Calculated properties

K5CuO2(O2) (space group Cc), (100) surface; r2SCAN+U (remark: may be polar); surface energy γ 0.39 J m-2
N2OZr6 (space group Pnnm), (113) face; r2SCAN meta-GGA; surface energy γ 1.83 J m-2
B1 CdTe, (311) face; r2SCAN+rVV10; surface energy γ 0.57 J m-2
AsGeO6Y (space group P-31c), (10-12) face; r2SCAN meta-GGA; surface energy γ 1.13 J m-2
O8TiZr3 (space group P21), (001) face; r2SCAN+rVV10; surface energy γ 1.68 J m-2
GeS2Sn (space group P21/m), (100) face; r2SCAN+rVV10; surface energy γ 0.25 J m-2
VW3 (space group Fm-3m), (211) face; r2SCAN meta-GGA; surface energy γ 3.73 J m-2
CdO2Zn (space group Pmc21), (100) face; r2SCAN meta-GGA; surface energy γ 1.08 J m-2
Y2CF2 (space group P-3m1), (0001) surface; r2SCAN meta-GGA; surface energy γ 0.36 J m-2
cinnabar (HgS), (01-11) face; r2SCAN meta-GGA; surface energy γ 0.31 J m-2
Ta2Pb2CS2 (space group R-3m), (0001) surface; r2SCAN+rVV10; surface energy γ 0.34 J m-2
AlAsGe2Si2 (space group P3m1), (10-12) face; r2SCAN meta-GGA (remark: may be polar); surface energy γ 1.33 J m-2
Ca2Na7Pd (space group Cmcm), (111) face; r2SCAN meta-GGA; surface energy γ 0.34 J m-2
CoFe2 (space group I4/mmm), (105) face; r2SCAN meta-GGA; surface energy γ 2.79 J m-2
O2V (space group Pbcn), (110) face; r2SCAN meta-GGA; surface energy γ 1.05 J m-2
Y4CoSc3W4O24 (space group Cc), (001) surface, no spin; r2SCAN+rVV10; surface energy γ 1.53 J m-2
B4C3RuSi3 (space group P3m1), (01-13) face; r2SCAN meta-GGA (remark: perhaps lowered by a distortion); surface energy γ 2.62 J m-2
MgSnAsP (space group I212121), (103) surface; r2SCAN+rVV10 (remark: may be polar); surface energy γ 0.92 J m-2
Ga2Al3P3Se3 (space group Pmc21), (110) surface; r2SCAN meta-GGA; surface energy γ 0.60 J m-2
In2GeS (space group Pna21), (110) surface; r2SCAN meta-GGA; surface energy γ 0.47 J m-2
O12Pb4TiZr3 (space group R3m), (10-11) face; r2SCAN meta-GGA (remark: may be polar); surface energy γ 1.53 J m-2
GdNbO3 (space group Pca21), (021) face; r2SCAN meta-GGA (remark: may be polar); surface energy γ 1.68 J m-2
Sc3AsSe2 (space group Immm), (105) surface; r2SCAN meta-GGA; surface energy γ 0.69 J m-2
CaWO4 (space group I41/amd), (100) surface; r2SCAN meta-GGA; surface energy γ 0.42 J m-2